Simulation summary

| formula | space group | system | observed | method | remark | result |
|---|---|---|---|---|---|---|
| LaCaNS | R3m | - | - | PET-MAD-S 1.6 (machine-learned potential) | - | bulk modulus 78 GPa |
| intermetallic Ag2Al | Cmc2_1 | - | - | r2SCAN+rVV10 | - | density of states within about 0.2 eV of the Fermi level 0.283 states/eV per atom |
| Ba2GaTaO6 (barium gallium tantalum oxide) | Fm-3m | - | - | r2SCAN0+SOC | - | calculated smallest direct gap 6.519 eV |
| Ti2MoB2 (titanium molybdenum boride) | P4/mbm | - | - | PET-MAD-S 1.6 (machine-learned potential) | without LO-TO splitting | highest zone-center phonon frequency 665 cm⁻¹ |
| HfSnSi2O8 | Cmm2 | - | - | HSE06 | - | volume 9.9 Å³ per atom |
| Ti2NbSi2 | P4/mbm | +1.5% uniaxial strain along [110] | - | HSE06 | - | calculated band gap 0.00 eV |
| SiZr2TiO8 | Cmm2 | - | - | HSE06 | - | calculated smallest direct gap 3.865 eV |
| WMo2 | P4/nmm | - | - | PBEsol | doubtful | density of states within about 0.2 eV of the Fermi level 0.562 states/eV per atom |
| B19 IrW | - | +0.8% biaxial strain in the (001) plane | - | TM | - | calculated band gap 0.00 eV |
| LaN (lanthanum nitride) | P6_3/mmc | - | LaN (phase not stated): density = 6.85 g/cm³ (theoretical density, cubic) | r2SCAN | - | density 6.901 g/cm³; mean distance to the nearest neighbour 2.642 Å; lattice constant a 3.653 Å; lattice constant c 6.366 Å; shortest distance from La to another atom 2.642 Å |
| In2NP | R3m | - | - | PET-OMat-S (machine-learned potential) | - | formation energy 0.06 eV per atom |
| La4N2O3 | C2/m | - | - | MACE-MPA-0 (machine-learned potential) | - | lowest optical phonon at the zone centre (negative if imaginary) 58.96 cm⁻¹ |
| In2Cu2S3Te | C2 | +2.4% shear strain between [100] and [010] | - | r2SCAN | - | energy relative to the unstrained cell 1.493 meV/atom; shear stress 0.864 GPa |
| SrGe4O9 | C2 | on the lattice of CaGe4O9 | - | PBEsol | - | lowest optical phonon at the zone centre (negative if imaginary) 63.39 cm⁻¹; mean electronic relative permittivity 3.567; long-wavelength refractive index (mean over directions) 1.889 |
| AsS2 | C2/m | on the lattice of SbS2 | - | PET-OMat-S+D3(BJ) (machine-learned potential) | without LO-TO splitting | highest zone-center phonon frequency 477 cm⁻¹ |
| InGaN2 | Cm | - | - | r2SCAN | without LO-TO splitting | highest zone-center phonon frequency 653 cm⁻¹ |
| InAl4P3Se3 | Pmm2 | - | - | PBEsol | without LO-TO splitting | highest zone-center phonon frequency 452 cm⁻¹ |
| Ga2Cu2Se3S | C2 | at 2 GPa | - | r2SCAN | without LO-TO splitting | highest zone-center phonon frequency 341 cm⁻¹ |
| BiCa2Ba2Te2Br | I4/mmm | - | - | PET-OMat-S (machine-learned potential) | doubtful: the cell and its end members may not have kept one structure | energy of mixing from Ba4BiTe2Br and Ca4BiTe2Br in the I4/mmm structure 60.82 meV/atom |
| WMoIrPt | Pmmm | - | - | TM | - | formation energy -0.27 eV per atom |
| intermetallic Cd3Nd | Fm-3m | - | - | HSE12 | not the ground state; doubtful: the run may have ended in a false, metastable or unconverged electronic or spin state | density of states within about 0.4 eV of the Fermi level 0.938 states/eV per atom; spin polarisation near the Fermi level 56.83 %; largest spin moment on one atom 3.771 μB |
| ZnO2 (zinc oxide) | Pa-3 | -3% biaxial strain in the (001) plane | - | PBEsol | - | static dielectric constant 10.6 |
| cubic CdSe | F-43m | - | CdSe (P63mc): bulk modulus = 55 GPa | r2SCAN | - | bulk modulus 52 GPa |
| intermetallic RhNiAg4 | Pmmm | on the lattice of RhPdAg4 | - | BLYP | doubtful | spin polarisation near the Fermi level -21.79 % |
| KGeSb | P3m1 | - | - | PET-MAD-S 1.6+D3(BJ) (machine-learned potential) | - | elastic constant C44 17.91 GPa; Poisson's ratio (Hill average) 0.260; longitudinal speed of sound in a polycrystal 3.558 km/s; transverse speed of sound in a polycrystal 2.027 km/s; elastic Debye temperature 213.6 K |
| H2ScBr5 | P1 | - | - | MGGAC | doubtful | mean electron effective mass 1.89 electron masses |
| Ti3GeO8 | P-4m2 | - | - | PET-OMAD-S (machine-learned potential) | - | volume 23.3 Å³ per atom |
| AlGaNAs | R3m | - | - | PET-OMat-S (machine-learned potential) | - | lowest optical phonon at the zone centre (negative if imaginary) 57.90 cm⁻¹ |
| SrVF6 (strontium vanadium fluoride) | R-3m | - | - | HSE06 | - | volume 13.0 Å³ per atom |
| Ga3In2BP6 | Pmm2 | - | - | r2SCAN | - | mean electron effective mass 0.35 electron masses |
| BaCo2C2 (barium cobalt carbide) | I4/mmm | - | - | BLYP | - | density of states within about 0.2 eV of the Fermi level 0.338 states/eV per atom |
| Sc2LiO3H | Immm | - | - | PBEsol+SOC | - | hole mass (harmonic mean over directions) 0.681 m_e |